First-principles data

amorphous Al2O3 with 7.2 OH per nm², reaction C4H7O2* + H* → nPrCOOH at a full inhibitor layer of butanoic acid (bound by nPrCOOH + OH* → C4H7O2* + H2O; 4.5 per nm²), 1.11 nm² cell; transition-state theory on ωB97M-V//r2SCAN+rVV10 (remark: r2SCAN+rVV10 missed its lab check on layers' densities and losses; one patch of a glass that a learned potential made; other bonds change too; the loss may only thin the layer; the slab has a lower form); lg(r_net / s⁻¹) per site, competing pathways excluded, T = 150 °C: -9.2; lg(r_net / s⁻¹) per site, competing pathways excluded, T = 250 °C: -3.7; lg(r_net / s⁻¹) per site, competing pathways excluded, T = 350 °C: 0.0; lg(r_net / s⁻¹) per site, competing pathways excluded, T = 450 °C: 2.6
clean (111) surface of copper, reaction HfCp(NMe2)3 → Hf(NMe2)3* + C5H5* (HfCp(NMe2)3 = (cyclopentadienyl)tris(dimethylamido)hafnium), 0.88 nm² cell, gas at 10 Pa; transition-state theory on r2SCAN+rVV10 (remark: this method missed its lab check on sticking probabilities; a lower path may exist; crowded by its periodic images; the product can fall back, so it assumes a further step that takes 1 s; with estimated vibrations); lg(r_net / s⁻¹) per site, competing pathways excluded, T = 150 °C: -3.4; lg(r_net / s⁻¹) per site, competing pathways excluded, T = 250 °C: -3.8; lg(r_net / s⁻¹) per site, competing pathways excluded, T = 350 °C: -4.1; lg(r_net / s⁻¹) per site, competing pathways excluded, T = 450 °C: -5.2
non-crystalline Ta₂O₅ with 4.7 surface OH groups per square nanometer, reaction O-[C4H12NSi]* + MoO2Cl2 → O-MoOCl2(O[C4H12NSi])* at a full inhibitor layer of bis(dimethylamino)dimethylsilane (bound by SiMe2(NMe2)2 + H* → SiC4H12N* + C2H7N; 3.1 per nm²), 1.27 nm² cell, gas at 10 Pa; transition-state theory on optB88-vdW//r2SCAN+rVV10 (remark: not checked against measurements; one patch of a glass that a learned potential made; the product can fall back, so it assumes a further step that takes 1 s; the slab has a lower form; with estimated vibrations); lg(r_net / s⁻¹) per site, competing pathways excluded, T = 250 °C: -14.0; lg(r_net / s⁻¹) per site, competing pathways excluded, T = 400 °C: -13.3; lg(r_net / s⁻¹) per site, competing pathways excluded, T = 550 °C: -13.5
clean (001) surface of C54-TiSi₂, reaction Hf(NMe2)4 → C8H23HfN4* + H* (by C-H scission; Hf(NMe2)4 = tetrakis(dimethylamido)hafnium) at a full inhibitor layer of butylphosphonic acid (bound by BuPO3H2 → PC4H10O3* + H*; 3.8 per nm²), less one molecule per cell,, 1.57 nm² cell, gas at 10 Pa; transition-state theory on rev-vdW-DF2//r2SCAN+rVV10 (remark: not checked against measurements; assumes that the H is carried off; the slab has a lower form; with estimated vibrations); lg(r_net / s⁻¹) per site, competing pathways excluded, T = 150 °C: -12.9; lg(r_net / s⁻¹) per site, competing pathways excluded, T = 250 °C: -11.8; lg(r_net / s⁻¹) per site, competing pathways excluded, T = 350 °C: -11.0